{"formula": "Ni at the Σ9 (111)/(-1-15)[1-10] asymmetric tilt grain boundary in fcc Cu", "case": "substitutional at Cu site, 1.0 solute atoms/nm²", "xc": "PBEsol + Landauer transport", "remark": "the same calculation in r2SCAN missed its lab check on pure metals' clean boundaries; a lower structure may exist; the solute hardly binds there; the solute's site lies off the boundary plane; may not be converged", "specific resistance added to the clean boundary's [fΩ m²]": 0.007, "specific resistance [fΩ m²]": 0.151, "mean electron reflection probability (incident from the (111) grain) [%]": 13.8, "mean electron reflection probability (incident from the (-1-15) grain) [%]": 15.1, "Landauer conductance per area [×10¹⁵ S/m²]": 0.9609}
{"formula": "Ti at the [1-10]-tilt Σ3 (111) symmetric grain boundary in bcc W", "case": "substitutional at W site, 2.87 solute atoms/nm²", "xc": "r²SCAN + Landauer transport", "remark": "this method missed its lab check on pure metals' clean boundaries; the solute hardly binds there; the solute's site lies off the boundary plane; the functionals differ widely on the added resistance; may not be converged", "specific resistance added to the clean boundary's [fΩ m²]": -0.020, "specific resistance [fΩ m²]": 1.45, "mean electron reflection probability [%]": 55.1, "Landauer conductance per area [×10¹⁵ S/m²]": 0.3792}
{"formula": "Cu at the grain boundary of a Σ7 (321)[-111] symmetric tilt bicrystal of fcc Ir", "case": "substitutional at Ir site, 3.62 solute atoms/nm²", "xc": "PBEsol + SOC + Landauer transport", "remark": "the same calculation in r2SCAN missed its lab check on pure metals' clean boundaries; may not be converged", "specific resistance added to the clean boundary's [fΩ m²]": 0.17, "specific resistance [fΩ m²]": 0.913, "mean electron reflection probability [%]": 63.6, "Landauer conductance per area [×10¹⁵ S/m²]": 0.6963}